Simulation summary

Q: What does transition-state theory on HSE06-D3(BJ)//r2SCAN+rVV10 give for the ligand transfer F* + SiHCl(CH3)2 → Cl* + SiHF(CH3)2, which hands Cl to a top Zr atom (originally bonded to 6 F) on a-ZrF4 (surface area of 1.39 nm² per cell) (remark: r2SCAN+rVV10 missed its lab check on barriers; one site of one small amorphous model)?
A: The log10 of the rate of crossing the barrier in s⁻¹ (from the gas at 1 Torr, per free site, 150 °C) is -1.4, the log10 of the rate of crossing the barrier in s⁻¹ (from the gas at 1 Torr, per free site, 250 °C) is -1.1, the log10 of the rate of crossing the barrier in s⁻¹ (from the gas at 1 Torr, per free site, 350 °C) is -0.9, the log10 of the rate constant of crossing the barrier in s⁻¹ (from the adsorbed state, 150 °C) is 2.5, the log10 of the rate constant of crossing the barrier in s⁻¹ (from the adsorbed state, 250 °C) is 4.3 and the log10 of the rate constant of crossing the barrier in s⁻¹ (from the adsorbed state, 350 °C) is 5.6.

Task: estimate the RPBE on rescaled rev-vdW-DF2 geometries result for inward migration of atomic nitrogen at the (100) surface of copper (most weakly bound atom of a 5.1 atoms/nm² N adlayer (3 per cell), the rest remaining adsorbed, from its most stable subsurface site within 2.15 Å of the surface to its most stable site at a depth of 2.15–4.3 Å) (remark: not checked against measurements; not the effective barrier, as the route passes a lower minimum that would trap the atom).
Answer: energy of the saddle point relative to the starting site (without zero-point energy) 1.19 eV

Q: What does r²SCAN give for Cl bound to the Nb vacancy in niobium nitride (Nb2N) in P-31m (Cl adjacent to 5 Nb and 4 N, including the cost of creating the Nb vacancy, relative to gas-phase Cl2 and pure niobium) (remark: not checked against measurements)?
A: The solution energy (without zero-point energy) is 2.80 eV and the solution energy (with zero-point energy) is 2.83 eV.

Task: estimate the GGA-PBEsol result for the band of the bend of OH bonded to two Hf (the 3rd highest in wavenumber of 6 such; one mode per cell) at the reacting site after the step O-H* + TaCl5 → O-TaCl4* + HCl on hydroxylated monoclinic HfO2(-111) slab carrying 2.3 bridging and 2.3 terminal OH groups per square nanometer (in-plane cell area of 1.3 nm²) (remark: not checked against measurements; the product may have lower forms).
Answer: infrared intensity (per cell, field normal to the surface) 10 km/mol

Q: What does harmonic transition-state theory on RPBE//rev-vdW-DF2 give for the dissociation of adsorbed CH3CH2OH into adsorbed CH2CH2OH and H on O-precovered Mo(110) (10.7 O atoms per nm²) (in-plane cell area 1.12 nm²) (remark: the layer has a lower arrangement that the search missed; the layer rearranges into a higher form than its reference, and a lower one may exist)?
A: The log10 of the forward rate constant in s⁻¹ (200 °C) is -0.7, the log10 of the forward rate constant in s⁻¹ (300 °C) is 1.5 and the log10 of the forward rate constant in s⁻¹ (400 °C) is 3.0.

Q: What does transition-state theory on r2SCAN+rVV10 give for the reaction Si-CH3 + CH3OH → Si-OCH3 + CH4 of one molecule with one Si-CH3 bond in porous organosilicate glass (SiCOH) with a CH3:Si ratio of 2:3 (Si27C18O45H54 model) (scission of a representative 1.84 Å bond, with 3 O and 1 C around the attacked silicon and 3 H and 1 Si around the leaving carbon, whose other bonds lie 111°, 111° and 111° from it) (remark: not checked against measurements; the glass is a bond-switching model; no tunnelling or back reaction)?
A: The log10 of the prefactor in s⁻¹ (including the zero-point term, 25 °C) is 13.5, the log10 of the rate constant in s⁻¹ (once the molecule is beside the bond, 400 °C) is -3.5, the log10 of the rate per bond in s⁻¹ (in equilibrium with the gas at 1 bar, 400 °C) is -7.6, the log10 of the prefactor in s⁻¹ (including the zero-point term, 400 °C) is 12.4, the log10 of the rate constant in s⁻¹ (once the molecule is beside the bond, 900 °C) is 2.9 and the log10 of the rate per bond in s⁻¹ (in equilibrium with the gas at 1 bar, 900 °C) is -2.3.

Task: estimate the PBEsol ΔSCF on HSE06 geometries result for an O atom (bonded to 2 Si at 1.63 to 1.64 Å with an angle of 129°; 2.7 Å from the defect's centre; 0.5 Å into the amorphous SiO2 from the interface) at N on C's site with added H (charge 0; 2.1 Å into the 4H-SiC from the interface) in a stack of SiO2 film on (11-20)-oriented 4H-SiC (remark: atoms' shifts narrowly missed their lab check; one small model of the interface).
Answer: core-level O 1s binding-energy shift (relative to the mean line inside the amorphous SiO2 without the defect) -0.60 eV, initial-state part of the O 1s shift (relative to the mean line inside the amorphous SiO2 without the defect) 0.15 eV and final-state (screening) part of the O 1s shift (relative to the mean line inside the amorphous SiO2 without the defect) -0.75 eV

Task: estimate the r2SCAN on HSE06 geometries result for the complex formed by an interstitial sodium atom and nitrogen replacing oxygen in α-quartz SiO2 (charge +1, spin 1/2, about C1 symmetry, nucleus: O with 2 Si at 1.60 to 1.62 Å, 2.68 Å from the atom with the most spin) (remark: in a test radical the isotropic part was over 25% off the all-electron value).
Answer: isotropic ¹⁷O hyperfine coupling a -3.94 MHz and axial ¹⁷O hyperfine coupling b (A∥ = a + 2b) -8.29 MHz

Task: estimate the LAK on r2SCAN geometries result for an O atom (bonded to 2 In and 1 Ga at 1.87 to 2.13 Å) in amorphous ternary oxide containing indium and gallium in a mole ratio of 1 to 5 (quenched structure 6, no defects) (remark: such values missed their lab check; a learned potential made the glass).
Answer: quadrupole coupling C_Q of ¹⁷O 4.43 MHz

Task: estimate the r²SCAN result for one F atom replacing one O atom in a-In2O3 (mean across sites) (remark: a learned potential made the glass; not checked against measurements; the sites that gave a value needn't be typical; some of the neutral vacancies are shallow in r2SCAN, and may ionise in a larger cell).
Answer: Fermi level, counted upwards from the conduction band minimum, at which the ion takes two electrons and parts into a neutral O vacancy and a distant ion (charge +1) 1.08 eV

Q: What does r2SCAN+rVV10//rev-vdW-DF2 give for TaH3(NH3)Cp2 adsorbed on N-terminated ε-TaN(10-11) (remark: the same calculation in rev-vdW-DF2 missed its lab check; an adsorbate's ring lies on the surface, and has nearly left its metal; some starts fell apart, so it may be short-lived)?
A: The formation energy (against Ta(s), CH4(g), NH3(g) and H2(g)) is 8.08 eV.

Q: What does PBE0-D3(BJ)//ωB97X-D3(BJ) give for the reactant complex of the gas-phase ligand exchange Ti(N(CH3)2)2Cl2 + BH3 → TiH(N(CH3)2)Cl2 + BH2N(CH3)2 (spin singlet) (remark: not checked against measurements)?
A: The enthalpy at 298 K relative to the separated reactants is -72.2 kJ/mol.

Task: estimate the RPBE result for the (21-34) twin boundary in hcp Hf (remark: the same calculation in r2SCAN missed its lab check).
Answer: grain boundary energy 0.890 J/m²

Task: estimate the r2SCAN with semicore states result for a Zn atom (bonded to 4 O at 1.96 to 2.00 Å) (the higher in coupling of 2 such) in amorphous In-Ga-Zn oxide (In:Ga:Zn = 1:4:1) (defect-free, quenched sample 3) (remark: such values missed their lab check; a learned potential made the glass).
Answer: quadrupole coupling C_Q of ⁶⁷Zn 20.2 MHz

Q: What does dielectric-dependent range-separated hybrid r2SCAN give for an adatom of Pt on free-standing monolayer PdSe2 (pentagonal) (remark: the same atoms are lower as another defect; such values missed their lab check)?
A: The transition level above valence band (+1/0) is 0.45 eV, the transition level below conduction band (+1/0) is 2.35 eV, the transition level relative to the vacuum level (+1/0) is -5.85 eV, the transition level above valence band (0/-1) is 1.75 eV, the transition level below conduction band (0/-1) is 1.05 eV and the transition level relative to the vacuum level (0/-1) is -4.55 eV.

Q: What does HISS give for Pd on Ti's site in rutile TiO2 in P42/mnm (net spin 1 μB at charge -1 and 2 μB at charge -2) (remark: depends on the cell's size; this method missed its lab check)?
A: The transition level above valence band (-1/-2) is 2.43 eV and the transition level below conduction band (-1/-2) is 1.73 eV.

Q: What does harmonic transition-state theory on optB88-vdW//rev-vdW-DF2 give for cleavage of hydrogen from surface-bound CH3CH2CH2, with CH3CH2CH and H both staying adsorbed, on Mo5Si3(110) terminated by silicon (remark: the same calculation in rev-vdW-DF2 missed its lab check on barriers; the barrier may be too low, as DFT didn't follow the whole path)?
A: The log10 of the forward rate constant in s⁻¹ (200 °C) is 5.7, the log10 of the forward rate constant in s⁻¹ (300 °C) is 7.0, the log10 of the forward rate constant in s⁻¹ (400 °C) is 7.9 and the log10 of the backward rate constant in s⁻¹ (300 °C, per site at unit coverages) is 5.8.

Q: What does transition-state theory with Eckart tunneling on ωB97M-V//ωB97X-D3(BJ) give for the gas-phase abstraction Rh(EtCp)(chd) + CH3 → Rh(cyclo[CH2CHCHCHCHCH])(EtCp) + CH4 (chd: 1,3-cyclohexadiene) (remark: not checked against measurements)?
A: The log10 of the reaction probability per collision (100 °C, high-pressure limit) is -8.1, the log10 of the reaction probability per collision (200 °C, high-pressure limit) is -7.4, the log10 of the reaction probability per collision (300 °C, high-pressure limit) is -6.9 and the log10 of the reaction probability per collision (400 °C, high-pressure limit) is -6.5.

Q: What does r²SCAN give for an O vacancy near the interface of HfO2 on GaN(0001) (3.0 Å into the amorphous HfO2 from interface 1, the Ga face, (0001), of GaN against HfO2, total charge +1, reaction: H in the O vacancy → the vacancy + H on a nearby anion) (remark: one path at one site in one model; the products have a lower arrangement; not checked against measurements)?
A: The reverse barrier is 0.28 eV and the reaction energy (final less initial state) is 2.72 eV.

Task: estimate the optB88-vdW//rev-vdW-DF2 result for NO on Cl-precovered Ru(0001) (5.9 Cl/nm²) (in-plane cell area 1.02 nm²) (remark: the same calculation in rev-vdW-DF2 missed its lab check on clean surfaces).
Answer: adsorption energy (negative if bound) -2.66 eV and change in adsorption energy from the clean surface (positive if weaker) 0.13 eV

Q: What does GGA-PBEsol give for isolated Al_ad on Ta(110) (biaxial tension, ε = 3%) (remark: not checked against measurements)?
A: The hopping diffusion barrier in the easiest direction is 0.496 eV.

Q: What does LAK on r2SCAN geometries give for an O atom (bonded to 4 In; 2.98 Å from the defect) at an O vacancy (charge +2; the missing O was bonded to 3 In and 1 Zn; nearest metals In at 2.3 Å, In at 2.3 Å, In at 2.6 Å, Zn at 2.7 Å and In at 3.3 Å) in amorphous ternary oxide containing indium and zinc in a mole ratio of 2 to 1 (remark: such values missed their lab check; a learned potential made the glass; includes a lasting rearrangement of the glass; the sign means little, as η is near 1)?
A: The quadrupole coupling C_Q of ¹⁷O is -1.11 MHz.

Task: estimate the BEEF-vdW on rev-vdW-DF2 geometries result for an ordered monolayer of the thiol C8H18S (R-SH → RS* + H*, R = octyl, H* on a surface anion) on bare tetragonal SrTiO3(001), TiO2-ended (3.3 molecules/nm², 1 per cell) (remark: this kind of calculation missed its lab check; such changes were mostly too negative).
Answer: change in work function on coating (the step in the vacuum level, with no band bending) 0.35 eV

Task: estimate the r²SCAN result for a Zn atom (bonded to 3 O and 1 H; to 4 O without the defect; 1.60 Å from the defect) at an O vacancy holding one H (charge -1; as H on metal; the missing O was bonded to 1 In and 3 Zn; nearest metals Zn at 1.6 Å, Zn at 1.9 Å, In at 2.1 Å, Zn at 2.5 Å and Zn at 3.1 Å) in amorphous In-Zn oxide (In:Zn = 1:5) (remark: such values missed their lab check; a learned potential made the glass; it may ionize in a larger cell; metals trap two of the electrons, and in HSE06 such forms are almost never as stable as charge +1).
Answer: quadrupole coupling C_Q of ⁶⁷Zn 12.4 MHz and field-gradient asymmetry η 0.84

Q: What does HSE give for the complex formed by an interstitial hydrogen atom and yttrium replacing hafnium in ordered Hf0.5Zr0.5O2 in Pc (polar orthorhombic phase, Hf and Zr in alternate (001) planes, charge -1, spin 1/2, about C1 symmetry, nucleus: Zr with 7 O at 2.10 to 2.30 Å and 1 H at 2.57 Å, with the most spin) (remark: hardly checked against measurements for such a metal; this charge is never the stable one; the orbital term is left out, and may be large; the isotropic part lacks core polarization)?
A: The axial ⁹¹Zr hyperfine coupling b (A∥ = a + 2b) is -17.2 MHz.

Q: What does PBEsol on r2SCAN geometries give for one impact of a neutral 25 eV Kr atom on silicon (100) (clean p(2×2) buckled-dimer starting surface, added fluorine coverage 13.5 nm⁻²) (at normal incidence onto a 0 K slab, aimed 0.1 Å from the highest Si, flight line 1.30 Å from F (height 0.8 Å above the top) and 1.50 Å from F (height 0.6 Å above the top)) (remark: not checked against measurements; the slab is thin for this impact; one trajectory, not a mean)?
A: The lasting energy change (of the relaxed slab and whatever left it, at rest, over the untouched slab and the free projectile) is 3.49 eV.

Q: What does HSE06 ΔSCF on r2SCAN geometries give for germanium replacing zinc in cubic ZnS (charge +2, atom: Ge with 4 S at 2.26 Å, part of the defect) (remark: such values missed their lab check)?
A: The core-level Ge 2p binding-energy shift (relative to Ge on Zn's site at charge 0) is 2.38 eV.

Task: estimate the ωB97M-V/SMD//B3LYP-D4 result for H3O⁺-mediated Sc–O bond hydrolysis in ScF2(H2O)–OSc(OH)2(H2O) (Sc2O3 cluster model) in aqueous solution (1 M etchant, +3 explicit H2O, hydrolytic cleavage) (remark: this method missed its lab check; includes the metal's uptake of water; the metal may hold too few waters; forms with a further bridge, which can be much lower, were left out).
Answer: Gibbs energy of the reactant complex relative to the separated reactants (25 °C) -136.3 kJ/mol and Gibbs energy of the transition state relative to the separated reactants (Sc-O breaks, 25 °C) -85.9 kJ/mol

Task: estimate the RPBE result for a single Co adatom at a close-packed step of Nb(110) (remark: the same calculation in r2SCAN+rVV10 missed its lab check on barriers; functionals disagree on its spin; the slab's magnetism may be an artefact).
Answer: hopping barrier on the upper terrace 0.357 eV, hopping barrier along the step's foot 0.392 eV, barrier for descending the step by a hop, from its upper edge 1.064 eV, Ehrlich-Schwoebel barrier by a hop (descent saddle less terrace saddle) 0.737 eV, barrier for descending the step by exchange, from its upper edge 0.440 eV and Ehrlich-Schwoebel barrier by exchange (descent saddle less terrace saddle) 0.113 eV

Task: estimate the r2SCAN+rVV10 result for C2H4(ads) on clean Ti(0001) (coverage 0.84 × 10¹⁴ cm⁻², molecular state) (remark: the slab's magnetism is unchecked; the slab's magnetism is probably much exaggerated; at best metastable, as a reacted form is lower in r2SCAN+rVV10).
Answer: shortest bond from adsorbate C to surface Ti 2.22 Å, shortest bond from adsorbate H to surface Ti 2.16 Å, largest change in C-C bond length on adsorption 0.225 Å and largest change in C-H bond length on adsorption 0.028 Å

Task: estimate the PBEsol ΔSCF on r2SCAN geometries result for an O atom (bonded to 1 Ti at 1.84 Å and 1 Ta at 1.92 Å with an angle of 153°; 3.5 Å from the defect's centre; 2.0 Å into the amorphous Ta2O5 from the electrode's outer plane) at interstitial H (2.4 Å into the amorphous Ta2O5 from the electrode's outer plane) in a stack of sandwich of non-crystalline Ta2O5 between TiN(001) slabs (oxygen content raised by 5.2 atoms per nm²) (remark: atoms' shifts narrowly missed their lab check; one small model of the interface; the shift's zero is unsure by a few tenths of an eV).
Answer: core-level O 1s binding-energy shift (relative to the mean line 3 to 5.5 Å from the metal in the amorphous Ta2O5 without the defect) -0.38 eV, initial-state part of the O 1s shift (relative to the mean line 3 to 5.5 Å from the metal in the amorphous Ta2O5 without the defect) 0.09 eV and final-state (screening) part of the O 1s shift (relative to the mean line 3 to 5.5 Å from the metal in the amorphous Ta2O5 without the defect) -0.47 eV

Task: estimate the RPBE on r2SCAN+rVV10 geometries result for a short-circuited Mo(110)/Hf0.5Zr0.5O2(001)/Mo(110) capacitor with a polar Pca2_1 film (8 cation planes thick, ordered alloy, bcc Mo strained to fit the film, abrupt single-domain model, polarization counted from cubic fluorite, with Mo in place of all the outermost cations and 1 O added for each outermost cation at its top interface, polarized away from the top interface) (remark: not checked against measurements; sensitive to spin; the film became distorted at an interface).
Answer: shift of the top interface's electron barrier from the stoichiometric interface's 1.05 eV